Task: estimate the PBEsol result for AgLuS2 (C2, No. 5).
Answer: ε_s 16.8

Q: What does rVV10 give for PtNO2F6 (Cmmm, No. 65) (pressurized to 4.5 GPa)?
A: The atomic volume is 11.5 Å^3/atom.

Task: estimate the AM05 result for Sc2AgSn (Fm-3m).
Answer: electronic density of states near the Fermi level (within about 0.2 eV) 1.098 states/eV per atom and average Fermi velocity 1.870 10⁵ m/s

Task: estimate the HSE06 result for CaB2Se4 (Cccm) (on the lattice of CaB2S4).
Answer: computed direct band gap 2.006 eV

Task: estimate the PBEsol result for trigonal lithium hexafluorozirconate.
Answer: enthalpy of formation -3.43 eV/atom

Task: estimate the DD-r2SCANH+SOC result for AlBiF6 (R-3, No. 148).
Answer: computed bandgap energy 8.92 eV

Task: estimate the PET-OMat-S (machine-learned potential) result for ordered GaP0.5As0.25Sb0.25 (P3m1, No. 156).
Answer: lowest zone-center optical phonon frequency (negative if imaginary) 39.70 cm⁻¹

Q: What does r²SCAN give for AuPt2Mg3 (P4/mmm, No. 123) (under biaxial strain of -0.75% in the (110) plane)?
A: The electronic density of states near the Fermi level (within about 0.2 eV) is 0.228 states/eV per atom, the energy difference ΔE with respect to the unstrained lattice is 1.018 meV atom⁻¹ and the average of the two in-plane principal stresses (tension taken as positive) is -1.421 GPa.

Task: estimate the PBEsol result for Cs2K2ZnP2 (R-3m) (+0.75% biaxial strain in the (11-20) plane) (remark: doubtful).
Answer: ε_s 9.6

Task: estimate the CAM-B3LYP result for rock-salt CaO (Fm-3m) (at 12 GPa).
Answer: computed bandgap energy 8.52 eV
Experimentally, CaO (NaCl type, Fm-3m) at ambient pressure has a band gap of 7.0 eV (approximate value).

Task: estimate the HSE06 result for PTaO4 (Cm, No. 8).
Answer: computed bandgap energy 2.86 eV

Q: What does rev-vdW-DF2 give for Ge2Bi2Se5 (R3m, No. 160)?
A: The enthalpy of formation is -0.30 eV/atom.

Q: What does r²SCAN give for Cu2BeBrCl3 (Cm, No. 8)?
A: The density ρ is 3.640 g/cm^3, the average distance from each atom to its closest neighbor is 2.137 angstrom, the cell parameter a is 7.649 angstrom, the length of lattice vector b is 7.792 angstrom, the length of lattice vector c is 6.171 angstrom and the ∠(a, c) of the conventional cell is 126.9 deg.

Task: estimate the PBEsol+DMFT result for ScNiC2 (Amm2).
Answer: long-time d-shell moment in the paramagnet (maximum over sites) 0.015 μB, largest instantaneous d-shell moment m_inst 1.052 μB and mass enhancement factor 1.066

Task: estimate the HSE06 result for CuIn (Pmma, No. 51).
Answer: enthalpy of formation 0.02 eV/atom

Q: What does r²SCAN give for AuAg5Fr2S4 (C2/m, No. 12)?
A: The K_0 is 12 GPa.

Q: What does PBEsol give for ZnBeSi2P4 (I-4, No. 82) (remark: doubtful)?
A: The ε_s is 11.7.

Task: estimate the PBEsol result for ordered PbZnSe1.5Te0.5 (Cm, No. 8).
Answer: enthalpy of formation -0.44 eV/atom

Q: What does r2SCAN+D3(BJ) give for CH4 (I-43m) (at 1.5 GPa) (remark: without LO-TO splitting)?
A: The top zone-centre optical mode is 3175 cm⁻¹.

Q: What does r²SCAN give for SnHfGe2O8 (Cmmm, No. 65)?
A: The computed bandgap energy is 2.54 eV.

Q: What does PBEsol give for Al4Ir5Ge (P4/mmm, No. 123) (under uniaxial strain of +2% in the [110] direction) (remark: doubtful: the k-mesh, or the interpolation on it, may be too coarse; without LO-TO splitting)?
A: The top zone-centre optical mode is 432 cm⁻¹.

Task: estimate the TASK result for KRbBi2S4 (C2).
Answer: average electron effective mass 0.59 m_e

Task: estimate the PBEsol result for ordered Cs0.25Rb0.25Li0.5Cl (Amm2, No. 38).
Answer: enthalpy of formation -1.95 eV/atom

Q: What does PBEsol give for YLiSeTe (P3m1, No. 156)?
A: The long-wavelength index of refraction (isotropic average) is 2.588 and the n_e − n_o is -0.459.